Computed values

r2SCAN ΔSCF on r2SCAN+rVV10 geometries run on clean rutile TiO2(110) surface, surface Ti atom (bonded to 5 O, and to O of the adsorbate; 1.0 Å below the adsorbate-free surface's top heavy atom) beside the adsorbed product of the step MeOH → OMe* + H* (MeOH dissociates at a bond to H), coverage 0.87 per nm² (remark: the product may have lower forms; less sure, as electrons probably drifted into a level that the hole pulls down; less sure for a transition metal in a compound) finished: EB(Ti 2p3/2) − EB(substrate Ti 2p3/2) = 0.07 eV, screening component of the substrate-referenced titanium 2p3/2 binding-energy shift = 0.21 eV
PBEsol ΔSCF on r2SCAN+rVV10 geometries run on clean C54-TiSi2(001), surface Ti atom (bonded to 8 Si, and to N of the adsorbate; 0.1 Å above the adsorbate-free surface's top heavy atom) beside intact adsorbed W(NtBu)2(NMe2)2, coverage 0.64 per nm² (remark: its lab check passed, but had no case like this; the thin slab distorts; the surface is metastable, as it has a lower form; partly dissociated, with a bond stretched by over 18%; a bond of the surface opens) finished: EB(Ti 2p3/2) − EB(substrate Ti 2p3/2) = 0.66 eV
PBEsol ΔSCF on r2SCAN+rVV10 geometries run on clean TiN(100), surface Ti atom (bonded to 5 N, and to O of the adsorbate; 0.1 Å below the adsorbate-free surface's top heavy atom; one of 4 alike) beside the adsorbed product of the step CCTBA → CO* + C11H10Co2O5* (CCTBA dissociates at its Co-C bond), coverage 0.86 per nm² (remark: its lab check passed, but had no case like this; the product may have lower forms) finished: EB(Ti 2p3/2) − EB(substrate Ti 2p3/2) = 0.23 eV